First-principles data

DFT (PBEsol) gives tetragonal SrPd2Ge2 (I4/mmm) (on the lattice of SrNi2Ge2) a DOS within ~0.2 eV of E_F of 0.600 states/eV per atom.

DFT (PBEsol) predicts that tetragonal ZrTiC2 (P4/mmm) has a DOS within ~0.2 eV of E_F of 0.158 states/eV per atom, a mean Fermi speed of 4.824 10⁵ m/s, a free-carrier plasma energy averaged over all directions of 3.330 eV, a bare in-plane plasma frequency ω_p,ab of 3.291 eV, an unscreened plasma frequency along c of 3.407 eV and a ⟨ρλ⟩ (orientational average) of 26.51 10⁻¹⁶ Ω m².

DFT (PBEsol) predicts that Fe2NiPtB4 (Pm) has a DOS within ~0.2 eV of E_F of 0.362 states/eV per atom, an electron spin polarization in an energy window around E_F of -30.66 % and a maximum site-projected spin moment of 0.430 Bohr magnetons.

DFT (PBEsol) gives orthorhombic silver (Ag) (Cmcm) a DOS within ~0.2 eV of E_F of 0.241 states/eV per atom and a mean Fermi speed of 13.00 10⁵ m/s.

DFT (PBE) gives cubic SnSi2 (Fm-3m) a DOS within ~0.2 eV of E_F of 0.591 states/eV per atom and a mean Fermi speed of 11.02 10⁵ m/s.

DFT (PBEsol) gives orthorhombic CuAuGe2 (Pmn2_1) (on the lattice of IrAuGe2) a DOS within ~0.2 eV of E_F of 0.381 states/eV per atom.

DFT-LDA gives tetragonal RbCu4S3 (P4/mmm) (+3.6% shear strain between [110] and [001]) a DOS within ~0.2 eV of E_F of 0.502 states/eV per atom.

PW91 predicts that trigonal TaCrMoC3 (P3m1) has a DOS within ~0.2 eV of E_F of 0.454 states/eV per atom, an electron spin polarization in an energy window around E_F of 1.47 % and a maximum site-projected spin moment of 1.959 Bohr magnetons.

rSCAN predicts that orthorhombic Cd2SeTe (Amm2) has a DOS within ~0.2 eV of E_F of 0.104 states/eV per atom.

DFT (PBEsol) gives cubic RbSbP2 (Fd-3m) (on the lattice of CsSbP2) a DOS within ~0.2 eV of E_F of 0.868 states/eV per atom.

PW91 predicts that tetragonal CePd2Si2 (I4/mmm) (remark: doubtful) has a DOS within ~0.2 eV of E_F of 1.099 states/eV per atom and an electron spin polarization in an energy window around E_F of 24.28 %.

DFT (r2SCAN) gives molybdenum (Mo) a DOS within ~0.2 eV of E_F of 0.560 states/eV per atom, a mean Fermi speed of 8.274 10⁵ m/s, a G_Hill of 122.5 GPa, a modulus of elasticity (Hill average) of 319.7 GPa, a C11 of 488.1 GPa and a C12 of 165.3 GPa. When it is measured, the shear modulus is 125.6 GPa (bcc, polycrystal, 298 K), the Young's modulus is 324 GPa (wire), the C11 is 463 GPa (single crystal, 293 K) and the C12 is 176 GPa (bcc).